Computed values

crystal & space group & method & result \\
\hline
MoSeTe & Pm, No. 6 & DFT-LDA & density of states N(E) averaged over approximately E$_{F}$ ± 0.4 eV 0.340 states/eV per atom \\
Sr$_{4}$Ag$_{3}$Ga & Pmm2, No. 25 & HISS & density of states N(E) averaged over approximately E$_{F}$ ± 0.2 eV 0.598 states/eV per atom \\